Simulation summary

Calculations on Al-site P at the [1$\bar{1}$0] symmetric tilt Σ3 (111) grain boundary in CsCl-type RuAl (one segregated atom for every 0.62 nm² of boundary) with DFT (r2SCAN) (remark: not checked against measurements) yield a segregation energy from a substitutional site in bulk RuAl (negative if bound) (most stable site) of -0.14 eV.

With DFT (r2SCAN), we obtain for Ru-site Cu at the commensurate RuAl(110)/3C-SiC(111) heterointerface, Si-terminated on the SiC side (substitutional solute on the Ru sublattice at 3.2 Å from the interfacial plane, 1.64 nm² per solute, 13:20 supercell matching, rotation 16.1°, in-plane strain in SiC of 0.8% and -1.3%) (remark: not checked against measurements; an idealized interface, with no sites tried inside the SiC; the host has moments that may be an artifact) a segregation energy from a substitutional site in bulk RuAl (negative if bound) of -0.02 eV.

With DFT (r2SCAN), we obtain for Si-for-Al substitution at the CSL interface of RuAl(110) and TiN(111) (Ti-terminated) (solute occupying the most compressed Al site, one per 1.64 nm², surface cells matched 13:21, rotated by 11.3°, TiN strained 1.7% and -1.2%) (remark: not checked against measurements; an idealized interface, with no sites tried inside the TiN) a segregation energy from a substitutional site in bulk RuAl (negative if bound) of 0.23 eV.

With DFT (r2SCAN), we obtain for Cl substituting for Al at the coincidence interface of RuAl(110) with Ta-terminated WC-type TaN(0001) (substituting on the most compressed Al site, one solute atom per 1.51 nm², matched at 6:10 surface cells, rotated by 24.7°, TaN strained by 1.6% and -0.5%) (remark: not checked against measurements; an idealized interface, with no sites tried inside the TaN) a segregation energy from a substitutional site in bulk RuAl (negative if bound) of -0.09 eV.

With DFT (r2SCAN), we obtain for Ti substituting for Al at the metastable form of the coincidence interface of RuAl(110) with O-terminated α-quartz SiO2(0001) (solute occupying the most compressed Al site, one per 1.26 nm², surface cells matched 10:6, rotated by 0°, SiO$_{2}$ strained 1.1% and -1%) (remark: not checked against measurements; an idealized interface, with no sites tried inside the SiO2; the partner has distorted; the clean interface may be only metastable; may not be fully relaxed; the host has moments that may be an artifact; the interface was relaxed in a higher electronic state) a segregation energy from a substitutional site in bulk RuAl (negative if bound) of 0.53 eV.

With RPBE, we obtain for Ru_Al at the RuAl(110)//Ti(0001) CSL interface (area per antisite 1.26 nm², commensurate at 10:18 surface cells, twist angle of 5.3°, in-plane strains of -2.2% and -4.2% in Ti) (remark: not checked against measurements; an idealized interface, with no sites tried inside the Ti; a lower structure may exist; a lower, rearranged form isn't counted) a segregation energy from a substitutional site in bulk RuAl (negative if bound) (most stable site) of -0.74 eV.